Computed values

| compound | case | functional | remark | charge-state transition level (2+/+) referenced to the VBM [eV] | charge-state transition level (2+/+) under the CBM [eV] |
|---|---|---|---|---|---|
| monoclinic HfO2 | Ni replacing Hf, μ_tot(q = +2) = 2 μB, μ_tot(q = +1) = 1 μB | DD-r2SCAN | the same atoms are lower as another defect; the host itself traps this carrier about as well | 0.81 | 5.77 |